We ran MACE-MPA-0 (machine-learned potential) on Mo2AsP (P-6m2) (remark: without LO-TO splitting) and found that its highest optical phonon frequency at Γ is 275 1/cm.
When ordered Sn$_{0.3}$Si$_{0.7}$ (R3m, #160) (-2.4% biaxial strain in the (0001) plane) is calculated with PET-OMat-S (machine-learned potential) (remark: without LO-TO splitting), the highest optical phonon frequency at Γ is 470 1/cm.
We ran PBE+D3(BJ) on LuNbSe4 (P-6m2) (remark: without LO-TO splitting) and found that its highest optical phonon frequency at Γ is 266 1/cm.
We ran MACE-MPA-0 (machine-learned potential) on TaV$_{3}$C$_{4}$ (P-6m2, #187) (remark: without LO-TO splitting) and found that its highest optical phonon frequency at Γ is 638 1/cm.
We ran PET-MAD-S 1.6+D3(BJ) (machine-learned potential) on strontium metavanadate (Fm-3m, #225) (remark: without LO-TO splitting) and found that its highest optical phonon frequency at Γ is 876 1/cm.
We ran LDA on RuCoAl$_{2}$ (P4/mmm, #123) (remark: without LO-TO splitting) and found that its highest optical phonon frequency at Γ is 395 1/cm.
We ran LDA on silver copper sulfide (Cmcm, #63) (-1.2% biaxial strain in the (010) plane) (remark: doubtful: it relaxed to a cell whose proportions differ from the given one's by over 8%; without LO-TO splitting) and found that its highest optical phonon frequency at Γ is 329 1/cm.
We ran PET-OMat-S (machine-learned potential) on Hf$_{2}$Ru$_{2}$VN$_{5}$ (I4/mmm, #139) (remark: without LO-TO splitting) and found that its highest optical phonon frequency at Γ is 622 1/cm.